compound & case & functional & remark & energy referenced to the polar Pca21 structure [meV per formula unit] \\
\hline
Hf0.75Zr0.25O2 with the monoclinic P21/c structure, Ga acceptors on 12.5% of the cation sublattice, O-site vacancies (3.12%) providing charge compensation & stress-free, one quasi-random Hf21Zr7Ga4O62 cell & HSE06 on r²SCAN+rVV10 geometries & not checked against measurements & -42.5 \\
Mg/W co-doped orthorhombic Pbcn HfO2 with 3.12% Mg and 3.12% W on the cation sites & stress-free, one quasi-random Hf30MgWO64 cell & GGA-PBEsol & not checked against measurements & 45.2 \\
tetragonal (P42/nmc) HfO2 with La on 6.25% of the cation sites and P on 6.25% of the cation sites & stress-free, one quasi-random Hf28La2P2O64 cell & r2SCAN meta-GGA & the same calculation in r2SCAN+rVV10 missed its lab check; the polar phase is strongly distorted; the tetragonal cell is distorted, and is tetragonal only on average & -79.2 \\
t-phase HfO2 (space group P42/nmc) with 9.38 cation% Y and 9.38 cation% V & stress-free, one quasi-random Hf26Y3V3O64 cell & GGA-PBEsol & the same calculation in r2SCAN+rVV10 missed its lab check & -16.0 \\
tetragonal (P42/nmc) phase of Hf0.5Zr0.5O2 doped with Cr on 18.8% of cation sites, with 4.69% of the O sites vacant for charge compensation & stress-free, one quasi-random Hf13Zr13Cr6O61 cell & GGA-PBEsol & the same calculation in r2SCAN+rVV10 missed its lab check; the tetragonal cell is distorted, and is tetragonal only on average; an electronic state is unsure & 1.5 \\
V,N-codoped monoclinic ZrO2 (P21/c) with V on 3.12% of cation sites and N on 1.56% of anion sites & stress-free, one quasi-random Zr31VO63N cell & DFT-LDA & not checked against measurements & -40.2 \\
ZrO2 in the antipolar Pbca structure, dual-substituted on the cation sublattice with 6.25% La and 3.12% W & stress-free, one quasi-random Zr29La2WO64 cell & GGA-PBEsol & not checked against measurements & -11.9 \\
antipolar orthorhombic (Pbca) HfO2 with La on 12.5% of the cation sites and compensating vacancies on 3.12% of the O sites, with the dopants filling adjacent cation planes in turn, normal to the polar phase's a axis & stress-free, Hf28La4O62 cell & r²SCAN+rVV10 & not checked against measurements & -25.6 \\
t-phase Hf0.5Zr0.5O2 (space group P42/nmc) with 6.25 cation% La and 3.12 cation% W & stress-free, one quasi-random Zr15Hf14La2WO64 cell & r2SCAN meta-GGA & the same calculation in r2SCAN+rVV10 missed its lab check & 18.2 \\
Hf0.5Zr0.5O2 in the centrosymmetric orthorhombic Pbcn structure with aluminum substituting for 3.12% of the cations and hydrogen for 1.56% of the anions & stress-free, one quasi-random Zr16Hf15AlO63H cell & r2SCAN meta-GGA & not checked against measurements & 44.0 \\
Hf0.75Zr0.25O2 + 3.12 at.% Ba (cation basis), orthorhombic Pbca, antipolar, with 1.56% of O sites empty to balance the dopant charge & stress-free, one quasi-random Hf23Zr8BaO63 cell & r²SCAN+rVV10 & not checked against measurements & -20.2 \\
tetragonal (P42/nmc) HfO2 with Al on 12.5% of the cation sites and Mo on 6.25% of the cation sites & stress-free, one quasi-random Hf26Al4Mo2O64 cell & r²SCAN+rVV10 & this method missed its lab check; the tetragonal cell is distorted, and is tetragonal only on average & -37.9 \\